Calculated properties

We ran DFT (r2SCAN) on the O-In pair (O_i–In_Si) in diamond cubic Si (overall spin moment 1 μB when the defect charge is 0, 0 μB when it is -1) (remark: the pair isn't bound at some charges; one vibration describes it poorly; such values missed their lab check) and found that its effective phonon energy (charge 0, along the 0/-1 configuration coordinate) is 22 meV, its Huang Rhys factor (charge -1, from the geometry of charge 0) is 12, its effective phonon energy (charge -1, along the 0/-1 configuration coordinate) is 25 meV and its emission width at 0 K (electron capture at charge 0) is 0.06 eV.
We ran hybrid DFT (HSE06) on Sn-site Y (Y_Sn) in rutile SnO2 (P4_2/mnm) (overall spin moment 2 μB when the defect charge is +1, 1 μB when it is 0) (remark: such values missed their lab check) and found that its effective phonon energy (charge +1, along the +1/0 configuration coordinate) is 24 meV, its relaxation energy (charge 0, from the geometry of charge +1) is 1.28 eV, its Huang Rhys factor (charge 0, from the geometry of charge +1) is 39 and its effective phonon energy (charge 0, along the +1/0 configuration coordinate) is 28 meV.
We ran DFT (r2SCAN) on Ca on Ga's site next to P on N's site in wurtzite GaN (P63mc) (net spin 0 μB at charge +3 and 1 μB at charge +2, in a metastable form at charge +2) (remark: it has rearranged away from the named sites; one charge is never the lowest (negative U); the same atoms are lower as another defect; one vibration describes it poorly; such values missed their lab check) and found that its effective phonon energy (charge +3, along the +3/+2 configuration coordinate) is 41 meV and its effective phonon energy (charge +2, along the +3/+2 configuration coordinate) is 36 meV.
When the Lu-Lu pair (Lu_Hf–Lu_Hf) in monoclinic HfO2 (P2_1/c) (overall spin moment 1 μB when the defect charge is +1, 0 μB when it is 0) is calculated with HISS (remark: such values missed their lab check), the effective phonon energy (charge +1, along the +1/0 configuration coordinate) is 26 meV, the relaxation energy (charge 0, from the geometry of charge +1) is 1.47 eV, the Huang Rhys factor (charge 0, from the geometry of charge +1) is 46, the effective phonon energy (charge 0, along the +1/0 configuration coordinate) is 28 meV and the emission width at 0 K (electron capture at charge +1) is 0.55 eV.
We ran hybrid DFT (HSE06) on Ag on Zr's site in monoclinic ZrO2 (P21/c) (net spin 1 μB at charge +2 and 0 μB at charge +1, in a metastable form at charge +1) (remark: the same atoms are lower as another defect; such values missed their lab check) and found that its effective phonon energy (charge +2, along the +2/+1 configuration coordinate) is 34 meV, its relaxation energy (charge +1, from the geometry of charge +2) is 1.15 eV, its Huang Rhys factor (charge +1, from the geometry of charge +2) is 26, its effective phonon energy (charge +1, along the +2/+1 configuration coordinate) is 38 meV and its emission width at 0 K (electron capture at charge +2) is 0.55 eV.